{"compound": "NbPF", "space_group": "Cmmm", "system": "uniaxially strained by -2.4% along [010]", "method": "DFT (PBEsol)", "cell length a [Å]": 7.682, "b [Å]": 8.992, "c [Å]": 2.731, "ρ [g/cm³]": 5.031, "mean NN distance [Å]": 2.256, "distance from niobium to the closest atom in its first coordination shell [Å]": 2.162}
{"compound": "CsYO2", "space_group": "P63/mmc", "system": "at 1.5 GPa", "method": "DFT (PBEsol)", "cell length a [Å]": 3.484, "c [Å]": 13.40, "ρ [g/cm³]": 5.984, "mean NN distance [Å]": 2.477, "distance from cesium to the closest atom in its first coordination shell [Å]": 3.007, "largest Cs–ligand distance in the first coordination shell [Å]": 3.007}